1. wurtzite AlN (space group P63mc), vacancy of Al, charge -1, spin 1, about Cs symmetry, nucleus: Al with 4 N at 1.87 to 1.90 Å, 1.87 Å from the atom with the most spin: hybrid DFT (HSE06) (remark: the isotropic part lacks core polarization) isotropic component of the aluminum-27 hyperfine interaction -13.8 MHz, ²⁷Al anisotropic hyperfine constant b (A∥ = a + 2b) 0.49 MHz
2. α-aluminium oxide (space group R-3c, rhombohedral), C–N complex (C_{Al}–N_{O}), charge -1, spin 1/2, about C1 symmetry, nucleus: Al with 6 O at 1.75 to 2.12 Å, 3.15 Å from the atom with the most spin: DD-PBE0 on HSE06 geometries (remark: this charge is never the stable one; the isotropic part lacks core polarization) isotropic component of the aluminum-27 hyperfine interaction 16.1 MHz, ²⁷Al anisotropic hyperfine constant b (A∥ = a + 2b) 1.36 MHz